Formula & Symmetry & Case & Method & Remark & Surface energy [J m-2] \\
\hline
Cs$_{2}$AuBr$_{7}$ & I4/mmm & (100) facet, 15.9 Å film & BLYP & doubtful: it includes the strain energy of another functional's geometry & 0.08 \\
cubic barium disilicide & - & (001) facet, 11.7 Å film & DFT (LDA) & doubtful: it includes the strain energy of another functional's geometry & 0.90 \\
GaAl$_{4}$P$_{2}$As$_{3}$ & I$\bar{4}$m2 & (100) facet, 5.9 Å film & DFT-HSE06 & - & 0.91 \\
Ti13Ni2 & P-1 & (110) surface, 8.3 Å film & DFT (LDA) & doubtful: it includes the strain energy of another functional's geometry & 2.30 \\
TaWMoSi6 & I4mm & (110) surface, 4.5 Å film & PET-MAD-S 1.6 (machine-learned potential) & - & 2.20 \\
BaMgGa$_{3}$ & I$\bar{4}$m2 & (100) facet, 9.0 Å film & DFT-r2SCAN & - & 0.82 \\
Cd$_{2}$Zn$_{3}$SSe$_{4}$ & C2 & (100) facet, 18.2 Å film & PET-OMAD-S (machine-learned potential) & - & 0.69 \\
ZrRhAs & P-62m & (10-10) surface, 17.2 Å film & DFT-HSE06 & doubtful: it includes the strain energy of another functional's geometry & 2.09 \\
La2Ni2Zn & Immm & (100) surface, 4.3 Å film & DFT-r2SCAN & - & 0.93 \\
Y2ScCu3 & P4/mmm & (101) surface, 6.4 Å film & SevenNet-l3i5 (machine-learned potential) & - & 0.96 \\
ordered PbS$_{0.5}$Te$_{0.5}$ & C2/m & (001) facet, 14.3 Å film & DFT-HSE06 & - & 0.23 \\
ZrInSeS & R3m & (11$\bar{2}$0) facet, 5.4 Å film & DFT-HSE06 & doubtful: it includes the strain energy of another functional's geometry & 0.48 \\
TaRu$_{3}$Ge$_{2}$ & P4/mmm & (110) facet, 8.5 Å film & DFT-r2SCAN & - & 1.55 \\
LiC2HO2 & P-1 & (010) surface, 9.4 Å film & DFT-PBEsol & - & 0.29 \\
CsRb4F5 & C2/m & (100) surface, 11.6 Å film & DFT-HSE06 & - & 0.42 \\
NaCd$_{4}$As$_{3}$ & R$\bar{3}$m & (11$\bar{2}$0) facet, 4.4 Å film & SOGGA & doubtful: it includes the strain energy of another functional's geometry & 0.51 \\
WRh & Pmma & (100) facet, 11.0 Å film & DFT-r2SCAN & - & 2.64 \\
SrTa$_{2}$O$_{6}$ (strontium metatantalate) & P$\bar{3}$1m & (10$\bar{1}$1) facet, 10.4 Å film & TM & doubtful: it includes the strain energy of another functional's geometry & 0.78 \\
Ba2N & R-3m & (10-11) surface, 16.8 Å film & DFT-r2SCAN & - & 0.29 \\
Fe8Pt & I4/mmm & (100) surface, 17.1 Å film & DFT-HSE06 & doubtful: it includes the strain energy of another functional's geometry & 1.94 \\
Mg$_{5}$Rh$_{4}$Ga$_{2}$ & P$\bar{1}$ & (001) facet, 22.4 Å film & optB86b-vdW & doubtful: it includes the strain energy of another functional's geometry & 1.80 \\
Fe4Pt4Ni & I4/mmm & (100) surface, 12.1 Å film & EAM (force field) & - & 2.94 \\
Sr$_{2}$AgAl & P2$_{1}$/m & (010) facet, 4.7 Å film & DFT (LDA) & - & 0.83 \\
V3Ru3Ga2 & R3m & (11-20) surface, 10.5 Å film & PET-OMAD-S (machine-learned potential) & - & 2.33 \\
MgRuO$_{4}$ & P2/c & (001) facet, 12.6 Å film & DFT-HSE06 & doubtful: it includes the strain energy of another functional's geometry & 0.62 \\
In$_{2}$Ga$_{2}$STe$_{5}$ & Cm & (010) facet, 8.3 Å film & DFT-PBEsol & - & 0.29 \\
BaScP & P4/nmm & (101) surface, 7.8 Å film & DFT-HSE06 & doubtful: it includes the strain energy of another functional's geometry & 0.86 \\
L12 Fe$_{3}$Ga & Pm$\bar{3}$m & (311) facet, 6.5 Å film & PET-OMat-S (machine-learned potential) & - & 2.15 \\
Ca$_{2}$Pd$_{3}$ & Cmce & (110) facet, 7.0 Å film & DFT-r2SCAN & - & 1.20 \\
MnFe$_{3}$Ni$_{2}$ & C2/m & (001) facet, 10.4 Å film & MACE-MPA-0 (machine-learned potential) & - & 2.56 \\
BaAu3Si & I4mm & (100) surface, 9.3 Å film & DFT-PBEsol & - & 0.80 \\
TlAlPo$_{2}$ & I4/mcm & (100) facet, 8.6 Å film & DFT (LDA) & doubtful: it includes the strain energy of another functional's geometry & 0.28 \\